Computed values

compound; symmetry; system; method; result
EuH2; Pnma; (010) surface, 5.4 Å film; r2SCAN; electron affinity (EA) 1.39 eV
Mo9NbTa2; No. 71; -; HSE06; formation energy -0.11 eV atom⁻¹
Al2PdFe; No. 123; -; SevenNet-l3i5 (machine-learned potential); compression modulus 228 GPa
copper selenophosphate; No. 31; Sn(P) defect, on 1 of 4 sublattice sites; PET-OMat-S (machine-learned potential); substitution energy -0.88 eV
AuYLaSi3; No. 69; Zn(Au) defect, on 1 of 4 sublattice sites; r2SCAN; "unit-cell edge length a 8.202 Å; b-axis length 8.641 Å; c 14.24 Å; average bond length at the dopant site (3 nearest neighbors) 2.354 Å; ΔV/V (per-atom volumes) -0.759 %"
YAsS4; No. 2; -; LDA; average electron effective mass 0.79 m0
Bi5SbS3Te6; -; neutral Bi(S) defect (site 2 of 3) in a sheet, 30-atom cell, chemical potentials of the pure elements; PBEsol; energy of formation 1.32 eV
LaYO3; P-6m2; neutral La vacancy, 45-atom cell; HSE06; "computed largest energy gap near the Fermi level 3.024 eV; computed electronic gap between occupied and empty levels 0.000 eV; cell spin magnetic moment 3 μ_B; maximum site-projected spin moment 0.187 μ_B"
Cu3Ni2Ru; No. 6; -; HSE06; computed energy gap 0.00 eV
Ga5PtCa; No. 123; -; optB86b-vdW; density of states within about 0.4 eV of the Fermi energy 0.306 states/eV per atom
wolframite-type magnesium tungstate; No. 13; As(O) defect (next to 1 W), on 1 of 16 sublattice sites; r2SCAN+D3(BJ); cell spin magnetic moment 1 μ_B
Hg2Cd3Te5(100) slab; No. 44; 9.2 Å thick film; r2SCAN; ionization energy 5.37 eV